Simulation summary

## cubic sodium niobate, external pressure of 2 GPa
DFT (r2SCAN) results
lowest Γ-point phonon frequency excluding acoustic modes (imaginary reported as negative): -176.9 1/cm

## Ba2PtNiO6 (space group Fm-3m)
PET-OMat-S (machine-learned potential) results
lowest Γ-point phonon frequency excluding acoustic modes (imaginary reported as negative): 83.12 1/cm

## ScGaBr6 (space group Fm-3m)
DFT (PBEsol) results
lowest Γ-point phonon frequency excluding acoustic modes (imaginary reported as negative): -59.17 1/cm

## La3Au2 (space group R-3c)
PET-OMAD-S (machine-learned potential) results
lowest Γ-point phonon frequency excluding acoustic modes (imaginary reported as negative): 30.15 1/cm

## Ba2IrPtS6 (space group Fm-3m)
MACE-MPA-0 (machine-learned potential) results
lowest Γ-point phonon frequency excluding acoustic modes (imaginary reported as negative): -172.7 1/cm

## CsSmO2 (space group R-3m)
MACE-MPA-0 (machine-learned potential) results
lowest Γ-point phonon frequency excluding acoustic modes (imaginary reported as negative): 40.16 1/cm

## Ta3Mo4 (space group I4/mmm)
DFT (PBEsol) results
lowest Γ-point phonon frequency excluding acoustic modes (imaginary reported as negative): 70.47 1/cm

## Cu2Mo2O7 (space group P-1)
DFT (r2SCAN) results
lowest Γ-point phonon frequency excluding acoustic modes (imaginary reported as negative): 52.37 1/cm

## Ni6N (space group P-31m)
MACE-MPA-0 (machine-learned potential) results
lowest Γ-point phonon frequency excluding acoustic modes (imaginary reported as negative): 128.1 1/cm

## Ga2B2As3Sb (space group P3m1)
DFT (PBEsol) results
lowest Γ-point phonon frequency excluding acoustic modes (imaginary reported as negative): 36.86 1/cm

## MgLa2Zn3Al4 (space group P-4m2)
hybrid DFT (HSE06) results
lowest Γ-point phonon frequency excluding acoustic modes (imaginary reported as negative): 76.18 1/cm

## Pd2CuSn (space group P4/mmm)
rev-vdW-DF2 results
lowest Γ-point phonon frequency excluding acoustic modes (imaginary reported as negative): 93.03 1/cm

## In2Al5P7 (space group R3m)
PET-OMAD-S (machine-learned potential) results
lowest Γ-point phonon frequency excluding acoustic modes (imaginary reported as negative): 36.59 1/cm

## Ti3WAlCo (space group Amm2)
PET-OMat-S (machine-learned potential) results
lowest Γ-point phonon frequency excluding acoustic modes (imaginary reported as negative): 99.04 1/cm

## CO2 (carbon dioxide) (space group Pnma), external pressure of 1 GPa
DFT-LDA results
lowest Γ-point phonon frequency excluding acoustic modes (imaginary reported as negative): 89.55 1/cm

## Ru2Co3PtAl2 (space group Pmmm)
MACE-MPA-0 (machine-learned potential) results
lowest Γ-point phonon frequency excluding acoustic modes (imaginary reported as negative): 81.04 1/cm